Calculated properties

| crystal | symmetry | system | functional | remark | result |
|---|---|---|---|---|---|
| CuGe6Te7 | R3 | - | r2SCAN+rVV10 | - | formation energy from the elements -0.02 eV atom⁻¹ |
| GeSiS3 | P21 | - | r2SCAN+rVV10 | - | mean atomic volume 24.2 A^3/atom |
| Na2Sn2(SO4)3 | I213 | - | GGA-PBEsol | - | mean atomic volume 14.2 A^3/atom |
| ordered Mg0.5Cd0.5S | I-42d | - | HSE | - | calculated electronic band gap 3.27 eV |
| Tl4TiRu3O14 | R-3m | - | r²SCAN | - | formation energy from the elements -1.31 eV atom⁻¹ |
| Sr5Mn5O13 | P4/m | - | r2SCAN+U | - | shear modulus μ 87 GPa; Young's modulus 214 GPa |
| Li6Si2O7 | R-3 | - | r²SCAN | - | formation energy from the elements -2.51 eV atom⁻¹ |
| MgO | Fm-3m | - | r2SCAN (on a learned potential's structures, which DFT didn't relax again where its forces were small, with any size correction from that potential's own relaxations) | - | O vacancy migration barrier along the lowest-energy path 2.25 eV |
| nickel hafnium oxide NiHf11O24 | P-1 | - | r2SCAN+U | - | shear modulus μ 98 GPa; Young's modulus 257 GPa |
| niobium telluride Nb3Te2 | I4/mmm | - | r2SCAN+rVV10 | - | formation energy from the elements -0.42 eV atom⁻¹ |
| NiAg6Au17 intermetallic | Immm | - | r²SCAN | - | maximum magnetic moment on an individual atom 0.36 Bohr magnetons; saturation magnetic polarisation Js 0.01 T; magnitude of the spin polarisation of the Fermi-level density of states 2 %; magnetic energy difference ΔE = E_other − EFM (lowest-energy other order) 4 meV per magnetic atom |
| Zn2Sn2SbP3 | C2 | - | r2SCAN+rVV10 | - | hydrogenic donor binding energy 5.4 meV; aB* of a hydrogen-like donor 92.5 Å; ε_static (point-charge screening) 14.5 |
| cadmium tin selenide Cd14SnSe16 | Cm | - | r2SCAN, of the electrons alone, at long wavelengths | - | n 2.598; n_max − n_min 0.007 |
| MgRuRhIrGeSi | Pnma | (001) face | r²SCAN | - | H adsorption energy (r2SCAN) -0.65 eV; r²SCAN adsorption energy of OH -0.28 eV; r2SCAN adsorption energy of H relative to that of OH -0.37 eV |
| HgZn6O7 | P21 | - | HSE | - | calculated electronic band gap 1.72 eV |
| Ti5Ta2Re3Ni2Cu6 | P4/mmm | - | r²SCAN | the magnetic order is undecided | maximum magnetic moment on an individual atom 0.36 Bohr magnetons; saturation magnetic polarisation Js 0.03 T; magnitude of the spin polarisation of the Fermi-level density of states 1 %; magnetic energy difference ΔE = E_other − EFM (lowest-energy other order) -1 meV per magnetic atom |